First-principles data

| Formula | System | Method | Remark | Result |
|---|---|---|---|---|
| amorphous SiO$_{2}$ surface with an OH density of 4.1 nm⁻² | reaction O-H* + O-Mo(NtBu)2(NMe2)* → (O)2Mo(NtBu)2* + HNMe2 (later ligand exchange; following O-H* + Mo(NtBu)2(NMe2)2 → O-Mo(NtBu)2(NMe2)* + HNMe2; the grafted Mo is bonded to one O of the surface), slab model with a 1.45 nm² lateral cell | RPBE//r2SCAN+rVV10 | not checked against measurements; may be largely strain; one patch of a glass that a learned potential made | reaction energy (to the separated products) 0.23 eV; reaction energy (to the adsorbed products, before desorption) 0.50 eV; desorption energy of the gaseous product -0.27 eV |
| hydrogenated silicon nitride glass (SiN:H, H atomic fraction 20%) represented by Si$_{44}$N$_{62}$H$_{26}$ | reaction Si-N + NH3 → Si-NH2 + H-N of one molecule with one Si-N bond, single typical site: bond length 1.71 Å, Si under attack with 4 N neighbors, departing N with 3 Si neighbors and angles to the bond of 111° and 131° | PBE0-D3(BJ) on r2SCAN+rVV10 geometries | the glass is a bond-switching model | computed gap of the cell at Γ (before the molecule comes) 6.01 eV; computed gap of the cell at Γ (with the molecule beside it, before it reacts) 6.09 eV |
| AlN | (V$_\text{N}$ + V$_\text{Al}$) complex, q = +1, S = 1/2, approximately C1 symmetry | r2SCAN on HSE06 geometries | - | net spin on all the Al atoms 0.00 electrons; net spin on all the N atoms 1.00 electrons |
| the aqueous conversion of [Mg(H3SiO4)(H2O)5]⁺ (octahedral, singlet, ligand bound by 1 O, protonated at O ×3) to [Mg(H3SiO4)(H2O)4]⁺ (trigonal bipyramidal, singlet, ligand bound by 1 O, protonated at O ×3) | balanced by liquid water; ligand, in any protonation state: silicate | r2SCAN-D4/SMD//B3LYP-D4 with no outer waters | not checked against measurements | standard Gibbs energy change at 25 °C 5.9 kJ/mol |
| clean NiAl(110) | S atom (bonded to 2 H, and to Ni of the surface) of intact adsorbed H2S, adsorbed at an areal density of 1.08/nm² | PBEsol ΔSCF on r2SCAN+rVV10 geometries | not checked against measurements | core-level S 2p3/2 binding-energy shift (relative to S bonded to 2 H in gaseous H2S, after adding the adsorbate-free surface's work function) -1.45 eV |
| Sb6 on S-deficient monolayer MoS$_{2}$ (freestanding, one S vacancy per 16 top S sites) | best structure from the search, no reaction with the substrate | DFT (PBEsol) | the same calculation in r2SCAN+rVV10 missed its lab check | binding energy per atom against free atoms (positive if bound) 2.98 eV |
| unimolecular gas-phase decomposition of Ru(C$_{2}$H$_{4}$)(CO) to Ru(CO) + C$_{2}$H$_{4}$ | - | PBE0-D3(BJ)//ωB97X-D3(BJ) | not checked against measurements; a ground state's spin is unsure | bond dissociation energy at 0 K 1.49 eV |
| the gas-phase reaction WF6 + cyclo[OSiH2OSiH2] → W(OSiH2OSiH2F)F5 | second reactant: a molecular model of a siloxane ring of two Si; surface modeled: silica | ωB97M-V//ωB97X-D3(BJ) | - | Eckart tunneling factor at the highest transition state (100 °C) 1; Eckart tunneling factor at the highest transition state (200 °C) 1; Eckart tunneling factor at the highest transition state (300 °C) 1; Eckart tunneling factor at the highest transition state (400 °C) 1 |